DFT results

## ordered Sn0.5Si0.5O2 [P2_1]
GGA-PBE results
remark: doubtful
hole conductivity effective mass (directional harmonic mean): 5.491 mₑ

## Ga3In3NAs5 [Pm], under uniaxial strain of +1.6% in the [001] direction
DFT-LDA results
mean atomic volume: 22.7 Å³/atom

## δ′-NbN [P6_3/mmc]
SevenNet-l3i5 (machine-learned potential) results
heat of formation: -1.07 eV per atom
experiment: NbN (ε, hexagonal, P63/mmc): formation enthalpy -236.6 kJ/mol

## TiNb2Si6 [C222]
PET-OMAD-S (machine-learned potential) results
wavenumber of the lowest-lying optical phonon at the Brillouin zone centre (negative if imaginary): 132.8 cm⁻¹

## LuScLa2O6 [Pm], fixed La2YLuO6 cell
GGA-PBE results
mean nearest-neighbour distance: 2.212 Å
average distance from the Sc site to its 7 nearest neighbors: 2.562 Å

## rhombohedral BaTiO3 [R3m]
GLLB-SC results
electron effective mass: 1.20 mₑ
experiment: BaTiO3 (P4mm): electron mass 6.5 m_e

## MoW2Si6 [C222]
PET-OMAD-S (machine-learned potential) results
wavenumber of the lowest-lying optical phonon at the Brillouin zone centre (negative if imaginary): 145.3 cm⁻¹

## SnO [Cmce], started as Cmc21
r2SCAN+D3(BJ) results
relative energy vs. the Cmce polymorph: 0.000 meV per atom